Computed values

Crystal & System & Functional & Remark & ¹⁷O C_Q [MHz] & EFG asymmetry parameter η \\
\hline
low-density a-InGaZnO$_4$ (ρ = 4.75 g/cm³) & O atom (bonded to 1 In, 1 Ga and 1 Zn; 2.58 Å from the defect) at interstitial H (charge -1; as a hydroxyl; nearest metals Zn at 2.5 Å, In at 2.6 Å, Zn at 2.6 Å, In at 3.0 Å and Zn at 3.0 Å) & r2SCAN & such values missed their lab check; a learned potential made the glass; it may ionize in a larger cell; metals trap two of the electrons, and in HSE06 such forms are almost never as stable as charge +1 & 4.54 & 0.56 \\